First-principles data

With PBEsol ΔSCF on r²SCAN+rVV10 geometries, we obtain for a Br atom (bonded to Al of the surface; accepting an H bond from F) of reacted HBr (split into Br (on Al) and H (on F)) on AlN(0001) with 3/4 ML of F (1 ML = one per top-layer Al atom) (surface concentration Γ = 1.00 nm⁻²) (remark: its lab check passed, but had no case like this; the slab has an unscreened polarization field; the slab's own field lowers the top's lines by roughly 0.55 eV against the substrate's; other products may be lower) a core-level Br 3d5/2 binding energy (from the vacuum level of the adsorbate-free surface, calibrated to one measured line) of 75.86 eV. Calculations on a Br atom (bonded to Ti, and to 3 Rh of the surface) of intact adsorbed TiBr4 on clean Rh(111) (surface concentration Γ = 1.01 nm⁻²) with RPBE ΔSCF on r²SCAN+rVV10 geometries (remark: its lab check passed, but had no case like this; partly dissociated, with a bond stretched by over 18%) yield a core-level Br 3d5/2 binding energy (from the Fermi level, calibrated to one measured line) of 69.04 eV. Calculations on a Br atom (in Br3Sn; bonded to Sn, and to Zn of the surface; one of 2 alike) of the adsorbed product of the step O-H* + SnBr4 → O-SnBr3* + HBr on (0001)-oriented wurtzite-phase ZnO, surface-hydroxylated to 5.6 bridging OH groups/nm² (surface concentration Γ = 0.92 nm⁻²) with PBEsol ΔSCF on r²SCAN+rVV10 geometries (remark: its lab check passed, but had no case like this; the slab has an unscreened polarization field; the slab's own field lowers the top's lines by roughly 0.2 eV against the substrate's; the product may have lower forms) yield a core-level Br 3d5/2 binding energy (from the vacuum level of the adsorbate-free surface, calibrated to one measured line) of 72.18 eV. Calculations on a Br atom (in BrSi; bonded to Si) of reacted SiBr4 (split into BrSi (on Co) and 3 × Br (on Co)) on clean Co(0001) (surface concentration Γ = 1.19 nm⁻²) with r²SCAN ΔSCF on r²SCAN+rVV10 geometries (remark: its lab check passed, but had no case like this; other products may be lower) yield a core-level Br 3d5/2 binding energy (from the Fermi level, calibrated to one measured line) of 69.33 eV. Calculations on a Br atom (in Br3Ti; bonded to Ti, and to Si of the surface) of reacted TiBr4 (split into Br3Ti (on Ni and Si) and Br (on Si)) on clean NiSi(010) slab (Miller indices referred to the Pnma cell with b shortest) (surface concentration Γ = 0.89 nm⁻²) with RPBE ΔSCF on r²SCAN+rVV10 geometries (remark: its lab check passed, but had no case like this; the thin slab distorts; the surface is metastable, as it has a lower form; other products may be lower) yield a core-level Br 3d5/2 binding energy (from the Fermi level, calibrated to one measured line) of 69.21 eV. Calculations on a Br atom (in AlBr2; bonded to Al; accepting an H bond from O; one of 2 alike) of the adsorbed product of the step O-H* + AlBr3 → O-AlBr2* + HBr on hydroxylated α-Al2O3(0001) slab carrying 15.3 bridging OH groups per square nanometer of surface (surface concentration Γ = 0.73 nm⁻²) with HSE06 ΔSCF on r²SCAN+rVV10 geometries (remark: its lab check passed, but had no case like this; the product may have lower forms) yield a core-level Br 3d5/2 binding energy (from the vacuum level of the adsorbate-free surface, calibrated to one measured line) of 72.51 eV.